Calculated properties

niobium gallium carbide MAX phase, Li replacing Ga (LiGa), 1-in-8 replacement by HSE → substitution energy 1.5 eV